{"formula": "TiSi2", "sg": "Fddd", "case": "Pd_{Ti}, cell axes in order of increasing length a, b, c", "xc": "GGA-PBEsol", "remark": "not checked against measurements", "formation energy relative to that of Pd's most stable site (extreme Ti-rich limit, where a native defect costs no energy) [eV]": 1.24, "formation energy relative to that of Pd's most stable site (extreme Si-rich limit, where a native defect costs no energy) [eV]": 0.00, "formation energy relative to that of Pd's most stable site (chemical potentials midway between their two extremes) [eV]": 0.00}
{"formula": "MoSi2", "sg": "I4/mmm", "case": "Pd on Si's site", "xc": "RPBE", "remark": "not checked against measurements", "formation energy relative to that of Pd's most stable site (extreme Mo-rich limit, where a native defect costs no energy) [eV]": 0.00, "formation energy relative to that of Pd's most stable site (extreme Si-rich limit, where a native defect costs no energy) [eV]": 4.61, "formation energy relative to that of Pd's most stable site (chemical potentials midway between their two extremes) [eV]": 0.59}